Relaxed structures from a DFT study of an In vacancy near the interface of Al2O3 on In0.5Ga0.5As(110)

They can include metastable forms and reference structures, such as a clean host or a free molecule. Learned potentials proposed many of the starting structures, and made any amorphous part.

A periodic cell (Al60As54Ga30H4In23O90, charge -2, net moment 1 μB), relaxed in r2SCAN:
261
Lattice="11.849 0 0 0 12.4576 0 0.4713 -0.3127 30.4117" pbc="T T T"
As 1.539 8.294 0.136
As 7.306 8.298 0.163
As 1.55 0.062 0.302
Ga 2.99 6.187 0.3
As 7.752 4.187 0.44
Ga 2.629 2.266 0.712
Ga 8.835 6.478 0.687
Ga 8.874 10.061 0.732
Ga 9.081 1.993 0.785
Ga 2.622 10.368 0.788
As 7.714 12.347 0.798
H 8.496 12.331 2.094
In 0.228 8.178 2.405
In 5.932 8.214 2.406
In 0.039 0.074 2.473
As 4.322 2.179 2.538
In 6.009 4.205 2.466
As 10.394 6.136 2.538
As 4.289 6.177 2.483
In 5.753 0.017 2.616
As 10.593 2.384 2.633
As 4.33 10.31 2.555
As 10.411 10.279 2.623
As 1.483 4.141 4.261
Ga 9.011 2.037 4.512
As 7.561 8.252 4.516
As 1.681 -0.004 4.566
As 7.536 -0.015 4.602
Ga 2.938 2.189 4.633
As 7.591 4.105 4.58
Ga 2.995 6.056 4.596
Ga 8.973 6.175 4.58
As 1.708 8.222 4.582
Ga 2.994 10.341 4.636
Ga 8.914 10.336 4.602
In 0.154 4.107 6.497
In 11.918 -0.011 6.626
In 6.004 8.24 6.632
In 11.899 8.255 6.605
In 6 -0.014 6.716
As 4.384 2.053 6.691
As 10.324 2.064 6.659
In 6.014 4.109 6.673
As 4.401 6.171 6.661
As 10.333 6.158 6.67
As 4.42 10.344 6.67
As 10.315 10.355 6.657
As 1.675 -0.039 8.731
Ga 9.003 2.04 8.747
As 1.65 4.112 8.707
Ga 3.036 6.175 8.712
Ga 8.995 6.177 8.75
As 1.664 8.261 8.705
As 7.624 8.255 8.725
Ga 3.041 10.335 8.714
Ga 8.976 10.345 8.727
As 7.617 -0.029 8.791
Ga 3.035 2.054 8.765
As 7.621 4.103 8.771
In 11.958 -0.042 10.828
In 11.965 4.097 10.832
As 4.43 6.172 10.775
In 6.036 8.239 10.808
In 11.957 8.264 10.812
As 4.455 10.331 10.755
As 10.336 10.34 10.805
In 6.019 -0.023 10.869
As 4.407 2.034 10.868
As 10.346 2.035 10.861
In 6.031 4.097 10.854
As 10.357 6.176 10.856
Ga 3.105 6.175 12.84
Ga 3.155 10.325 12.831
Ga 8.911 10.357 12.824
As 1.749 -0.083 12.904
Ga 8.98 2.034 12.943
As 1.75 4.096 12.921
Ga 8.991 6.173 12.931
As 7.603 8.233 12.928
As 1.746 8.261 12.875
As 7.577 -0.008 12.988
Ga 3.107 2.011 12.985
As 7.596 4.111 12.985
As 10.268 10.292 14.841
In 11.862 -0.108 14.86
In 11.949 8.32 14.919
As 4.571 10.392 14.859
As 10.454 2.051 14.971
In 12.051 4.101 15.027
As 4.382 6.164 14.963
As 10.429 6.168 14.985
In 6.011 8.217 15.03
As 4.454 1.997 15.143
In 6.013 4.084 15.108
In 6.244 -0.006 15.293
Ga 2.631 6.448 16.688
Ga 3.022 10.31 16.728
As 1.612 -0.087 16.937
Ga 8.944 10.272 16.922
Ga 2.815 2.03 17.021
As 7.932 3.843 16.987
Ga 9.041 6.027 17.018
As 1.387 8.475 17.132
As 7.592 8.064 17.171
Ga 9.609 1.794 17.308
As 1.51 4.256 17.32
As 7.831 -0.012 17.435
H 3.985 10.408 17.979
H 7.17 3.989 18.289
O 3.605 6.624 18.332
O 10.356 9.982 18.284
O 10.834 2.808 18.482
O 3.422 1.44 18.909
O 10.002 5.529 18.884
O 10.487 0.471 19.068
Al 11.368 4.424 19.126
O 5.007 4.049 19.152
Al 11.012 11.332 19.21
Al 2.126 0.136 19.307
Al 3.815 5.268 19.412
Al 3.894 7.834 19.579
Al 7.074 8.423 19.623
O 5.192 9.016 19.576
Al 9.776 9.084 19.724
O 8.08 9.854 19.683
O 0.82 11.167 19.742
O 8.801 7.64 19.901
Al 11.19 1.806 19.995
Al 4.044 2.665 20.013
O 6.3 11.549 20.074
O 2.801 4.069 20.247
O 1.133 1.352 20.299
Al 9.041 6.005 20.294
O 2.328 8.348 20.349
Al 4.887 10.599 20.34
O 3.229 11.262 20.251
O 5.965 2.277 20.42
Al 6.271 3.995 20.41
O 0.739 5.677 20.426
O 4.554 6.487 20.524
Al 1.914 10.09 20.546
O 7.381 5.366 20.554
O 11.334 8.532 20.649
Al 6.343 0.655 20.78
O 10.968 3.589 20.774
O 10.1 10.72 20.764
Al 8.134 11.179 20.769
Al 0.818 7.373 20.908
O 8.075 0.506 21.128
O 6.721 7.93 21.391
Al 1.691 4.59 21.525
Al 5.964 6.302 21.617
O 10.697 1.175 21.723
O 3.568 2.128 21.697
Al 1.872 1.775 21.841
O 5.469 4.483 21.925
O 9.872 5.897 21.917
Al 11.213 9.928 21.976
O 5.253 0.385 22.08
O 5.002 10.16 22.106
O 1.223 9.942 22.163
Al 9.037 1.386 22.262
Al 10.268 4.162 22.312
O 7.792 10.461 22.393
O 8.779 3.119 22.639
O 1.157 3.193 22.563
Al 6.486 9.238 22.552
O 2.665 5.426 22.728
O 0.606 7.054 22.716
O 1.436 0.468 22.982
Al 4.84 1.941 23.027
Al 11.489 0.403 23.103
Al 10.675 7.115 23.053
O 5.232 6.576 23.184
O 10.447 8.846 23.166
Al 4.775 11.578 23.25
O 11.056 11.214 23.296
Al 4.361 5.008 23.368
O 8.976 0.408 23.736
Al 1.997 9.642 23.735
O 11.165 4.344 23.819
O 2.927 8.161 23.822
O 6.475 1.931 23.897
Al 2.001 6.599 23.936
Al 7.986 11.358 23.96
Al 7.612 3.269 24.139
O 4.301 3.392 24.066
O 4.114 0.689 24.166
O 6.17 8.719 24.18
O 3.24 10.864 24.158
O 6.288 11.658 24.177
O 11.212 1.53 24.425
Al 0.51 2.97 24.439
Al 4.559 7.636 24.416
Al 2.369 0.527 24.514
Al 10.734 10.002 24.591
O 6.937 4.733 24.654
O 10.189 6.7 24.676
O 3.633 6.016 24.921
O 0.713 9.64 24.908
O 8.874 10.218 24.947
O 2.108 2.2 24.962
Al 6.008 0.602 25.31
Al 9.52 1.252 25.271
O 8.837 2.894 25.373
Al 11.302 5.296 25.367
O 0.945 6.407 25.404
Al 3.704 2.787 25.614
Al 6.591 8.503 25.902
O 7.747 0.428 25.972
O 12.192 3.831 25.998
Al 3.362 11.031 26.016
O 2.054 -0.241 26.057
O 7.563 7.007 26.062
O 4.855 8.183 26.125
Al 9.312 7.019 26.191
O 5.031 1.78 26.343
Al 6.882 5.31 26.285
O 10.79 10.332 26.341
O 4.991 11.469 26.288
O 3.029 3.992 26.748
Al 3.803 5.602 26.664
O 10.187 5.611 26.802
O 2.551 9.695 26.824
Al 0.669 9.955 26.769
Al 9.017 10.093 26.789
O 10.091 1.406 26.92
O 7.169 9.814 26.924
O 5.407 5.471 27.071
Al 1.206 6.862 27.149
Al 9.018 3.055 27.185
O 9.482 8.373 27.3
O 2.929 6.972 27.43
O 7.749 4.308 27.481
Al 3.772 8.561 27.525
Al 1.442 3.688 27.569
O 12.154 8.305 27.579
Al 7.97 0.342 27.748
Al 5.801 10.735 27.696
O 0.964 1.893 27.83
Al 1.772 0.266 27.897
O 0.721 5.381 27.971
O 0.508 11.4 27.976
O 9.107 11.451 27.985
Al 4.981 1.189 28.096
O 3.45 0.435 28.207
O 6.322 -0.127 28.302
Al 11.116 1.838 28.282
O 8.044 1.998 28.276
O 10.429 3.497 28.351
Al 10.865 5.214 28.408
O 4.769 9.594 28.472
Al 10.691 8.258 28.658
Al 10.746 11.475 28.832
Al 6.952 3.324 28.853
O 5.434 2.568 29.007
O 10.475 6.621 29.379
O 10.711 0.683 29.522
O 10.572 9.809 29.523
H 4.639 6.103 29.69
As 2.017 3.873 30.22

A periodic cell (Al60As54Ga30H4In23O90, charge -2, net moment 1 μB), relaxed in r2SCAN:
261
Lattice="11.849 0 0 0 12.4576 0 0.4713 -0.3127 30.4117" pbc="T T T"
As 1.57 8.34 0.189
As 7.325 8.372 0.159
As 1.587 0.138 0.325
As 1.48 4.27 0.405
As 7.628 4.361 0.462
Ga 3.004 6.27 0.532
Ga 8.91 10.113 0.73
As 7.788 0.038 0.804
Ga 8.89 6.605 0.792
Ga 2.632 10.418 0.838
Ga 2.691 2.245 0.989
Ga 8.847 2.312 1.105
H 8.628 12.396 2.057
In 0.122 8.179 2.419
In 6.006 8.319 2.446
In 11.815 0.164 2.454
As 10.506 5.991 2.488
In 5.859 0.02 2.633
In 5.985 4.281 2.564
As 4.356 6.299 2.611
As 10.434 10.346 2.625
As 4.354 10.369 2.583
As 4.424 2.174 2.688
As 10.598 2.489 2.726
As 1.547 4.167 4.282
As 1.662 0.042 4.546
Ga 9.054 6.268 4.487
Ga 9.008 2.101 4.587
As 7.631 4.193 4.616
As 1.681 8.281 4.569
As 7.608 8.314 4.552
Ga 2.982 10.394 4.648
Ga 8.949 10.397 4.618
As 7.579 0.029 4.65
Ga 2.959 2.202 4.716
Ga 2.986 6.143 4.654
In 0.144 4.161 6.488
In 11.933 0.025 6.629
As 10.338 6.21 6.649
In 6.008 8.292 6.631
In 11.915 8.295 6.618
In 6.007 0.013 6.734
As 4.41 2.089 6.748
As 10.342 2.103 6.7
In 6.022 4.162 6.68
As 4.406 6.221 6.699
As 4.414 10.383 6.681
As 10.338 10.394 6.68
As 1.681 -0.003 8.741
As 1.652 4.147 8.703
Ga 3.034 6.213 8.735
Ga 9.003 6.213 8.732
As 1.668 8.297 8.724
As 7.63 8.289 8.726
Ga 3.043 10.37 8.724
Ga 8.982 10.379 8.736
As 7.624 0.002 8.809
Ga 3.038 2.089 8.794
Ga 9.002 2.074 8.766
As 7.626 4.14 8.78
In 11.953 -0.019 10.827
In 11.962 4.124 10.822
As 4.429 6.197 10.791
In 6.038 8.262 10.802
In 11.952 8.289 10.82
As 4.455 10.352 10.764
As 10.333 10.363 10.819
In 6.018 -0.002 10.877
As 4.41 2.059 10.89
As 10.346 2.06 10.87
In 6.03 4.124 10.854
As 10.354 6.201 10.852
Ga 3.095 6.192 12.844
Ga 3.149 10.34 12.832
Ga 8.903 10.371 12.831
As 1.741 -0.07 12.905
Ga 8.97 2.049 12.933
As 1.744 4.11 12.917
Ga 8.987 6.19 12.922
As 7.597 8.246 12.928
As 1.739 8.278 12.884
As 7.57 0.006 12.998
Ga 3.098 2.022 12.993
As 7.59 4.128 12.987
In 11.848 -0.11 14.852
As 10.449 2.056 14.943
In 11.95 8.333 14.932
As 10.255 10.293 14.853
As 4.566 10.399 14.86
In 12.042 4.108 15.014
As 4.362 6.168 14.967
As 10.428 6.18 14.978
In 5.996 8.219 15.02
In 5.982 4.087 15.088
As 4.438 1.993 15.152
In 6.238 -0.004 15.302
Ga 2.612 6.438 16.691
Ga 3.029 10.309 16.734
As 1.591 -0.108 16.933
Ga 8.931 10.265 16.931
Ga 2.796 2.005 17.021
As 7.901 3.857 16.961
Ga 9.021 6.034 16.989
As 1.391 8.477 17.148
Ga 9.546 1.824 17.238
As 7.567 8.063 17.163
As 1.488 4.236 17.32
As 7.822 -0.009 17.448
H 3.997 10.436 17.981
H 7.166 3.975 18.279
O 3.592 6.589 18.333
O 10.337 9.939 18.294
O 10.793 2.751 18.448
O 3.406 1.399 18.909
O 9.978 5.494 18.86
O 10.458 0.409 19.096
O 4.994 4.005 19.149
Al 11.326 4.367 19.078
Al 10.996 11.283 19.224
Al 2.108 0.09 19.297
Al 3.8 5.226 19.402
Al 3.87 7.792 19.587
Al 7.047 8.394 19.619
O 5.165 8.978 19.585
Al 9.752 9.045 19.731
O 8.059 9.821 19.689
O 0.807 11.117 19.744
O 8.769 7.605 19.882
Al 11.156 1.755 19.972
Al 4.03 2.623 20.009
O 6.28 11.506 20.082
O 2.788 4.026 20.24
O 1.108 1.306 20.284
Al 9.011 5.971 20.262
O 3.21 11.226 20.265
O 5.946 2.235 20.429
Al 6.252 3.952 20.411
O 0.728 5.646 20.435
O 2.31 8.307 20.365
Al 4.865 10.56 20.351
O 7.358 5.326 20.545
O 4.532 6.441 20.526
Al 1.9 10.05 20.558
O 10.932 3.546 20.734
O 11.305 8.479 20.669
Al 6.323 0.611 20.787
O 10.082 10.668 20.781
Al 8.118 11.138 20.78
Al 0.801 7.333 20.922
O 8.052 0.461 21.141
O 6.699 7.89 21.394
Al 1.675 4.554 21.508
Al 5.943 6.261 21.616
O 10.675 1.143 21.719
O 3.552 2.086 21.693
Al 1.86 1.719 21.816
O 5.453 4.442 21.927
O 9.833 5.871 21.885
Al 11.194 9.878 21.991
O 5.234 0.341 22.091
O 4.984 10.121 22.12
O 1.207 9.896 22.175
Al 9.017 1.347 22.264
Al 10.216 4.135 22.254
O 7.774 10.411 22.402
O 1.137 3.14 22.529
O 8.746 3.083 22.623
Al 6.463 9.191 22.563
O 2.638 5.373 22.733
O 0.578 7.013 22.732
O 1.415 0.435 22.981
Al 4.825 1.898 23.025
Al 10.638 7.075 23.035
Al 11.466 0.355 23.087
O 5.206 6.533 23.184
O 10.426 8.804 23.186
O 11.045 11.168 23.308
Al 4.758 11.539 23.268
Al 4.339 4.962 23.364
O 8.955 0.37 23.739
O 11.136 4.328 23.734
Al 1.992 9.6 23.746
O 2.907 8.107 23.838
O 6.46 1.891 23.903
Al 1.974 6.548 23.94
Al 7.977 11.313 23.959
Al 7.596 3.231 24.138
O 4.285 3.348 24.065
O 4.081 0.668 24.175
O 6.151 8.67 24.195
O 3.229 10.826 24.169
O 6.282 11.629 24.184
Al 0.467 2.929 24.315
O 11.185 1.493 24.395
Al 4.54 7.581 24.425
Al 2.336 0.505 24.521
Al 10.73 9.962 24.612
O 6.916 4.691 24.657
O 10.13 6.64 24.655
O 3.611 5.952 24.926
O 0.701 9.585 24.911
O 2.066 2.189 24.965
O 8.88 10.198 24.96
Al 6.019 0.569 25.323
Al 9.5 1.217 25.275
Al 11.235 5.264 25.296
O 8.826 2.865 25.372
O 0.918 6.314 25.41
Al 3.705 2.72 25.603
O 12.079 3.765 25.872
Al 6.572 8.437 25.916
O 7.747 0.412 25.995
Al 3.348 11.017 26.036
O 2.044 -0.251 26.066
O 7.542 6.94 26.088
O 4.846 8.08 26.142
Al 9.293 6.959 26.205
Al 6.862 5.243 26.297
O 4.99 11.43 26.287
O 5.035 1.743 26.351
O 10.797 10.261 26.375
Al 3.788 5.539 26.666
O 2.992 3.919 26.756
O 10.226 5.579 26.807
O 2.56 9.633 26.792
Al 0.689 9.863 26.77
Al 9.003 10.037 26.795
O 10.099 1.393 26.915
O 7.157 9.757 26.917
O 5.381 5.347 27.086
Al 9.013 2.998 27.198
Al 1.189 6.738 27.169
Al 1.314 3.589 27.254
O 9.47 8.316 27.298
O 2.908 6.896 27.439
O 7.753 4.26 27.49
Al 3.752 8.5 27.528
O 12.159 8.202 27.572
Al 5.796 10.687 27.693
Al 7.973 0.297 27.778
O 0.979 1.925 27.871
Al 1.767 0.225 27.965
O 0.761 5.186 27.976
O 0.585 11.288 27.969
O 9.102 11.397 27.967
Al 4.984 1.141 28.106
O 3.457 0.384 28.188
O 6.319 -0.175 28.309
Al 11.103 1.776 28.322
O 8.043 1.957 28.312
O 10.42 3.443 28.374
Al 10.873 5.146 28.428
O 4.762 9.54 28.451
Al 10.689 8.2 28.648
Al 10.786 11.386 28.755
Al 6.938 3.287 28.872
O 5.415 2.529 29.017
O 10.844 0.526 29.444
O 10.52 6.574 29.37
O 10.59 9.753 29.499
H 4.517 5.915 29.763

A periodic cell (Al60As54Ga30H4In23O90, charge -1), relaxed in r2SCAN:
261
Lattice="11.849 0 0 0 12.4576 0 0.4713 -0.3127 30.4117" pbc="T T T"
As 1.566 8.275 0.173
As 7.329 8.27 0.174
As 1.557 0.021 0.342
As 7.778 4.167 0.446
Ga 3.02 6.165 0.375
Ga 8.879 6.46 0.712
Ga 8.884 10.044 0.733
Ga 9.113 1.956 0.777
Ga 2.63 2.198 0.816
Ga 2.65 10.337 0.822
As 7.724 12.323 0.806
H 8.51 12.32 2.1
In 0.211 8.154 2.417
In 5.974 8.197 2.418
In 0.06 0.038 2.511
In 6.054 4.185 2.474
As 10.471 6.057 2.516
As 4.323 6.168 2.521
In 5.791 -0.014 2.644
As 4.366 2.159 2.59
As 10.615 2.359 2.639
As 4.359 10.291 2.58
As 10.416 10.277 2.632
As 1.492 4.125 4.259
Ga 9.043 2.015 4.522
As 7.595 8.23 4.523
As 1.7 -0.016 4.599
As 7.565 -0.035 4.624
As 7.621 4.097 4.592
Ga 3.002 6.035 4.616
Ga 9.038 6.145 4.551
As 1.713 8.215 4.584
Ga 8.944 10.309 4.622
Ga 2.961 2.168 4.665
Ga 3.016 10.314 4.651
In 0.177 4.097 6.512
In 6.031 8.22 6.636
In 11.924 8.242 6.623
In 6.019 -0.027 6.73
In 11.934 -0.021 6.656
As 4.404 2.048 6.714
As 10.341 2.061 6.671
In 6.036 4.103 6.682
As 4.41 6.167 6.67
As 10.348 6.153 6.669
As 4.439 10.333 6.679
As 10.336 10.345 6.674
As 1.691 -0.05 8.75
As 1.662 4.102 8.719
Ga 3.051 6.161 8.732
As 1.679 8.249 8.72
As 7.635 8.244 8.731
Ga 3.058 10.318 8.728
Ga 8.987 10.332 8.741
As 7.627 -0.038 8.805
Ga 3.05 2.041 8.789
Ga 9.014 2.028 8.761
As 7.629 4.095 8.781
Ga 9.009 6.161 8.759
In 11.966 -0.05 10.845
In 11.972 4.089 10.846
As 4.439 6.165 10.787
In 6.046 8.229 10.82
In 11.964 8.257 10.826
As 4.465 10.322 10.764
As 10.343 10.333 10.814
In 6.027 -0.032 10.885
As 4.418 2.027 10.884
As 10.352 2.027 10.869
In 6.04 4.089 10.871
As 10.364 6.17 10.861
Ga 3.157 10.316 12.839
Ga 8.913 10.349 12.833
As 1.752 -0.091 12.916
As 1.752 4.089 12.93
Ga 3.107 6.167 12.853
Ga 8.995 6.165 12.941
As 7.607 8.225 12.935
As 1.749 8.253 12.884
As 7.582 -0.016 12.998
Ga 3.108 2.003 13
Ga 8.983 2.026 12.955
As 7.601 4.104 12.995
As 10.267 10.287 14.848
In 11.86 -0.116 14.869
In 11.948 8.316 14.928
As 4.572 10.386 14.862
As 10.453 2.044 14.976
In 12.047 4.096 15.035
As 4.381 6.159 14.97
As 10.429 6.165 14.99
In 6.01 8.21 15.036
In 6.011 4.079 15.117
As 4.452 1.993 15.151
In 6.238 -0.012 15.301
Ga 2.625 6.446 16.693
Ga 3.022 10.309 16.733
As 1.611 -0.091 16.937
Ga 8.935 10.266 16.926
Ga 2.808 2.029 17.027
As 7.927 3.839 16.99
Ga 9.033 6.024 17.021
As 1.386 8.477 17.138
As 7.584 8.062 17.174
Ga 9.601 1.786 17.314
As 1.504 4.255 17.324
As 7.823 -0.018 17.438
H 3.99 10.415 17.979
H 7.158 3.985 18.287
O 3.596 6.623 18.337
O 10.344 9.98 18.289
O 10.825 2.807 18.479
O 3.41 1.439 18.912
O 9.99 5.529 18.88
O 10.474 0.471 19.065
Al 11.356 4.423 19.124
O 4.996 4.047 19.156
Al 10.997 11.332 19.214
Al 2.114 0.132 19.308
Al 3.805 5.267 19.416
Al 3.879 7.832 19.586
Al 7.059 8.423 19.626
O 5.179 9.013 19.581
Al 9.76 9.084 19.728
O 8.065 9.854 19.688
O 0.806 11.167 19.743
O 8.784 7.64 19.896
Al 11.176 1.806 19.993
Al 4.033 2.664 20.015
O 6.286 11.548 20.077
O 1.119 1.35 20.298
O 2.789 4.068 20.25
Al 9.024 6.005 20.288
Al 4.873 10.597 20.341
O 3.215 11.261 20.255
O 5.951 2.277 20.428
Al 6.258 3.994 20.415
O 0.725 5.677 20.429
O 2.312 8.347 20.354
O 4.54 6.484 20.532
Al 1.899 10.09 20.549
O 7.367 5.365 20.554
O 11.313 8.529 20.66
Al 6.33 0.654 20.782
O 10.952 3.588 20.771
O 10.085 10.722 20.769
Al 8.119 11.178 20.774
Al 0.803 7.373 20.912
O 8.062 0.505 21.13
O 6.709 7.928 21.397
Al 1.678 4.592 21.526
Al 5.951 6.302 21.622
O 10.682 1.176 21.722
O 3.556 2.126 21.699
Al 1.861 1.773 21.836
O 5.459 4.482 21.933
O 9.853 5.902 21.911
Al 11.195 9.93 21.982
O 5.245 0.386 22.088
O 4.989 10.16 22.11
O 1.205 9.943 22.166
Al 9.021 1.387 22.263
Al 10.244 4.167 22.302
O 7.776 10.462 22.4
O 8.761 3.121 22.641
O 1.146 3.19 22.562
Al 6.471 9.235 22.556
O 2.648 5.425 22.735
O 0.589 7.056 22.722
O 1.424 0.471 22.984
Al 4.83 1.944 23.027
Al 10.655 7.121 23.045
Al 11.476 0.405 23.1
O 5.215 6.578 23.188
O 10.434 8.852 23.178
O 11.043 11.217 23.304
Al 4.766 11.578 23.252
Al 4.346 5.009 23.37
O 8.956 0.411 23.739
Al 1.979 9.642 23.734
O 11.147 4.349 23.803
O 2.909 8.162 23.832
O 6.46 1.934 23.907
Al 1.983 6.601 23.938
Al 7.97 11.359 23.963
Al 7.597 3.274 24.142
O 4.286 3.393 24.07
O 4.103 0.695 24.174
O 6.154 8.72 24.188
O 3.225 10.864 24.156
O 6.271 11.657 24.192
O 11.196 1.533 24.42
Al 0.492 2.973 24.41
Al 4.544 7.637 24.42
Al 2.359 0.534 24.511
Al 10.722 10.009 24.602
O 6.919 4.733 24.669
O 10.164 6.699 24.667
O 3.619 6.015 24.929
O 0.702 9.649 24.918
O 2.088 2.205 24.973
O 8.864 10.23 24.959
Al 5.995 0.614 25.311
Al 9.505 1.254 25.27
Al 11.275 5.305 25.345
O 8.824 2.897 25.376
O 0.927 6.402 25.41
Al 3.693 2.785 25.614
Al 6.574 8.505 25.909
O 7.73 0.435 25.981
O 12.162 3.833 25.971
Al 3.347 11.018 26.003
O 2.054 -0.234 26.058
O 7.542 7.007 26.074
O 4.837 8.182 26.133
Al 9.292 7.022 26.186
Al 6.864 5.308 26.3
O 4.964 11.47 26.307
O 5.016 1.783 26.355
O 10.78 10.33 26.36
Al 3.791 5.603 26.669
O 3.01 3.989 26.757
O 10.181 5.62 26.799
O 2.536 9.696 26.833
Al 0.66 9.951 26.778
Al 9 10.096 26.796
O 10.083 1.407 26.918
O 7.152 9.815 26.934
O 5.39 5.463 27.094
Al 9.002 3.051 27.185
Al 1.192 6.849 27.155
O 9.467 8.372 27.3
O 2.913 6.967 27.442
Al 1.391 3.685 27.485
O 7.739 4.307 27.494
Al 3.757 8.559 27.531
O 12.149 8.298 27.594
Al 5.78 10.733 27.707
Al 7.945 0.338 27.754
O 0.947 1.914 27.835
Al 1.763 0.285 27.861
O 0.717 5.352 27.979
O 0.505 11.418 27.983
O 9.093 11.455 27.995
Al 4.964 1.199 28.109
O 3.417 0.481 28.246
O 6.3 -0.127 28.316
Al 11.097 1.839 28.281
O 8.038 1.992 28.285
O 10.419 3.499 28.352
Al 10.849 5.214 28.4
O 4.753 9.586 28.487
Al 10.674 8.255 28.651
Al 10.736 11.475 28.828
Al 6.949 3.319 28.866
O 5.425 2.574 29.026
O 10.482 6.62 29.381
O 10.709 0.688 29.532
O 10.572 9.807 29.523
H 4.607 6.078 29.703
As 2.095 3.85 30.262
